Computed values

Crystal, Symmetry, System, Functional, Remark, Result
the reaction SiH3* → SiH2* + H* on Si-terminated Mo5Si3(110), -, -, harmonic transition-state theory on optB88-vdW//rev-vdW-DF2, the same calculation in rev-vdW-DF2 missed its lab check on barriers, "200 °C forward rate constant, log10(k/s⁻¹) 6.5; 300 °C forward rate constant, log10(k/s⁻¹) 7.6; 400 °C forward rate constant, log10(k/s⁻¹) 8.4; base-10 logarithm of the per-site reverse rate constant in s⁻¹ at 300 °C and unit coverages 7.2"
reaction Ru(Me-amd)2(CO)2* + O* → Ru(Me-amd)(CO)2* + CH3NC(CH3)(O)NCH3* on Ru(10-11), -, "Me-amd: N,N'-dimethylacetamidinate", optB88-vdW//rev-vdW-DF2, this method puts whole depositions too far uphill, energy of reaction with all species adsorbed separately 0.06 eV
"methylated amorphous SiO2 (a model of SiOCH), with 2.8 Si-CH3 and 1.4 OH per nm²", -, "H2 adsorbed on a full inhibitor layer of butyl(dimethylamino)dimethylsilane (bound by SiMe2(nBu)(NMe2) + H* → SiC6H15* + C2H7N; 0.7 per nm²), 1.45 nm² cell, gas at 10 Pa", transition-state theory on ωB97M-V//r2SCAN+rVV10, r2SCAN+rVV10 missed its lab check on layers' densities and losses; one patch of a glass that a learned potential made; the slab may have a lower form, "log10 θeq of the intact molecule at 250 °C, neglecting reactions -5.9"
Br-covered Ti(0001) (0.8 Br atoms per nm² on the terrace), -, "etch step *TiBr2 + *Br → TiBr3(g) (the Ti is an adatom, and takes Br from the terrace), 1.19 nm² cell", RPBE//r2SCAN+rVV10, not checked against measurements; its electronic state is in doubt; other bonds change too; r2SCAN+rVV10's magnetism here may be an artefact, "E_act 0.28 eV; barrier for the reverse step, starting from the adsorbed products 0.06 eV"
"Mo(110), with half a layer of O in threefold hollows (2×1)", -, "surface O atom (bonded to 3 Mo, and to Si of the adsorbate; 0.3 Å above the adsorbate-free surface's top heavy atom) beside reacted SiMe3Cl (split into C3H9Si (on O) and Cl (on Mo)), coverage 0.89 per nm²", r2SCAN ΔSCF on r2SCAN+rVV10 geometries, "its lab check passed, but had no case like this; other products may be lower", O 1s core-electron binding energy (CEBE) from EF on a scale anchored to one measured line 531.28 eV
InGaZnO4, P2/m, "vacancy of In next to a vacancy of O, with its cations ordered, on the In site with 6 O neighbours at a mean 2.19 Å and the O site with 3 In + 1 Zn neighbours at a mean 2.12 Å, net spin 1 μB at charge +2 and 2 μB at charge +1, in a metastable form at charge +1", HISS, one charge is never the lowest (negative U); from an extrapolated curve; such values missed their lab check, "Franck–Condon relaxation energy in charge state +1 after a vertical transition from charge state +2 0.91 eV; Huang–Rhys factor on the q = +1 potential energy surface, starting from the q = +2 structure 41"
cobalt disilicide, Fm-3m, 0.2 at.% excess Co, RPBE + transition-state theory with r2SCAN vibrations, the same calculation in r2SCAN missed its lab check on diffusion in compounds; the vibrations may not be converged with the k-points; a lower path may exist, "log10 D_Si (cm²/s) at 100 °C, net transport, not tracer -46.5; log10 D_Si (cm²/s) at 300 °C, net transport, not tracer -30.5; log10 D_Si (cm²/s) at 400 °C, net transport, not tracer -26.1"
clean Cu(111) surface, -, "reaction Hf(NMe2)4 → C8H23HfN4* + H* (by C-H scission; Hf(NMe2)4 = tetrakis(dimethylamido)hafnium) at a full inhibitor layer of 2,2,6,6-tetramethyl-3,5-heptanedione (enol) (bound by Hthd → C11H19O2* + ½ H2; 1.3 per nm²), less one molecule per cell,, 1.48 nm² cell", r2SCAN+rVV10, -, Bader net atomic charge of the reacting Cu at the saddle point 0.12 e; Bader net atomic charge of the reacting C at the saddle point 0.53 e; Bader net atomic charge of the reacting H at the saddle point -0.23 e